Computed values

[r2SCAN on HSE06 geometries] wurtzite GaN in P63mc, Sc on Ga's site next to interstitial F, charge 0, spin 1/2, about Cs symmetry, nucleus: Sc with 1 F at 1.94 Å and 4 N at 2.04 to 2.46 Å, part of the defect, 3.12 Å from the atom with the most spin (remark: not checked against measurements; this charge is never the stable one): quadrupole coupling eQVzz/h of ⁴⁵Sc = -51.3 MHz
[PBEsol on HSE06 geometries] 4H-carborundum, (P(Si)–Sc(Si)) defect complex, 4H polytype, charge +1, spin 1/2, on the quasi-cubic site of Si and the quasi-cubic site of Si, about C1 symmetry, nucleus: Sc with 5 C at 2.09 to 2.93 Å, part of the defect, 2.15 Å from the atom with the most spin (remark: not checked against measurements): quadrupole coupling eQVzz/h of ⁴⁵Sc = -7.02 MHz
[DD-PBE0 on HSE06 geometries] α-aluminum(III) oxide in R-3c, Sc(Al), charge +1, spin 1/2, about C1 symmetry, nucleus: Sc with 6 O at 1.98 to 2.12 Å, part of the defect, 4.29 Å from the atom with the most spin (remark: not checked against measurements): quadrupole coupling eQVzz/h of ⁴⁵Sc = -18.5 MHz
[r2SCAN on HSE06 geometries] AlN (aluminium nitride), (Sc(Al)–V(Al)) defect complex, charge 0, spin 3/2, about Cs symmetry, nucleus: Sc with 4 N at 2.00 to 2.11 Å, part of the defect, 4.44 Å from the atom with the most spin (remark: not checked against measurements): quadrupole coupling eQVzz/h of ⁴⁵Sc = -18.6 MHz
[hybrid DFT (HSE06)] o-hafnium(IV) oxide in Pca21, (F(O)–Sc(Hf)) defect complex, charge +1, spin 1/2, on the O site with 3 Hf at a mean 2.10 Å, about C1 symmetry, nucleus: Sc with 6 O at 2.08 to 2.27 Å and 1 F at 2.15 Å, part of the defect, 2.27 Å from the atom with the most spin (remark: not checked against measurements; a lower, rearranged state exists; the electron may be partly the host's own): quadrupole coupling eQVzz/h of ⁴⁵Sc = 18.1 MHz, field-gradient asymmetry η = 0.16
[hybrid DFT (HSE06)] HfZrO4 (hafnium zirconate) in Pc, (C(O)–Sc(Hf)) defect complex, polar orthorhombic phase, Hf and Zr in alternate (001) planes, charge 0, spin 1/2, on the O site with 2 Hf and 1 Zr at a mean 2.11 Å, about C1 symmetry, nucleus: Sc with 6 O at 2.03 to 2.28 Å and 1 C at 2.26 Å, part of the defect, 2.26 Å from the atom with the most spin (remark: not checked against measurements; this charge is never the stable one): quadrupole coupling eQVzz/h of ⁴⁵Sc = 23.8 MHz, field-gradient asymmetry η = 0.63